Computed values

MEAM (force field) run on α-Ti (P63/mmc), +4.5% uniaxial strain along [11-20] finished: energy relative to the unstrained cell = 12.20 meV/atom, uniaxial stress, positive in tension = 5.035 GPa
LDA run on SnGeSe4 (P2/m, monoclinic), +2% strain applied along the [001] axis finished: energy relative to the unstrained cell = 2.610 meV/atom, uniaxial stress, positive in tension = 1.709 GPa
PET-OMAD-S (machine-learned potential) run on Cd2Al3GaS8 (C2, monoclinic), (010) plane strained biaxially by +1.5% finished: energy relative to the unstrained cell = 1.427 meV/atom, mean in-plane stress, positive in tension = 0.682 GPa
PBEsol run on GaAlSb2 (R3m, rhombohedral), (0001) plane strained biaxially by +1% finished: energy relative to the unstrained cell = 1.955 meV/atom, mean in-plane stress, positive in tension = 1.115 GPa
GFN1-xTB (tight binding) run on 3C-SiC, +1.5% strain applied along the [110] axis finished: energy relative to the unstrained cell = 2.732 meV/atom, uniaxial stress, positive in tension = 5.154 GPa
PET-OMAD-S (machine-learned potential) run on Ti2CN (R-3m, rhombohedral), (0001) plane strained biaxially by +1% finished: energy relative to the unstrained cell = 3.067 meV/atom, mean in-plane stress, positive in tension = 5.052 GPa
PBEsol run on HgZn3S4 (Pm, monoclinic), (010) plane strained biaxially by +3% finished: energy relative to the unstrained cell = 14.27 meV/atom, mean in-plane stress, positive in tension = 3.676 GPa
PET-OMAD-S (machine-learned potential) run on Cu2ZnHfS4 (I-4), -1% uniaxial strain along [110] finished: energy relative to the unstrained cell = 0.350 meV/atom, uniaxial stress, positive in tension = -0.558 GPa
GFN1-xTB (tight binding) run on zinc blende SiGe, (001) plane strained biaxially by +1.5% finished: energy relative to the unstrained cell = 3.636 meV/atom, mean in-plane stress, positive in tension = 1.636 GPa
bond-order (force field) run on wurtzite CdSe (P63mc), +1.2% biaxial strain in the (0001) plane finished: energy relative to the unstrained cell = 2.125 meV/atom, mean in-plane stress, positive in tension = 1.048 GPa
PBEsol run on AlTaO4 (C2/m, monoclinic), (001) plane strained biaxially by -3% finished: energy relative to the unstrained cell = 29.15 meV/atom, mean in-plane stress, positive in tension = -13.35 GPa
LAK run on W7Nb (P-4m2, tetragonal), +1.6% strain applied along the [100] axis finished: energy relative to the unstrained cell = 5.982 meV/atom, uniaxial stress, positive in tension = 7.310 GPa